Calculated properties

With DFT (r2SCAN), we obtain for an In atom (bonded to 6 O; 3.43 Å from the defect) at interstitial H (charge -1; as H on metal; nearest metals Zn at 1.7 Å, Ga at 1.9 Å, In at 3.0 Å, In at 3.3 Å and Zn at 3.4 Å) in InGaZnO4 in the amorphous phase (remark: not checked against measurements; a learned potential made the glass; usually not the lowest form at this charge; without the cell's charged background, about 0.2 eV higher per unit of positive charge; with the core hole its sign may differ) an initial-state chemical shift of the In 1s binding energy from its mean in the defect-free film of -0.50 eV and an initial-state chemical shift of the In 1s XPS binding energy from the same atom's defect-free value of -0.02 eV.
With LDA on r2SCAN+rVV10 geometries, we obtain for a free-standing (-111) film of 6 cation layers cut from monoclinic (P21/c) HfO2 (bare, doped with 1 La for Hf and 1 F for O per 44 Å² cell, dopants in the middle layers) (remark: not checked against measurements) a solution energy (taking up hexagonal La2O3 and HF and giving off monoclinic HfO2 and H2O) of 0.038 eV per La and an unsigned change in vacuum-level step relative to the undoped film of 0.38 eV.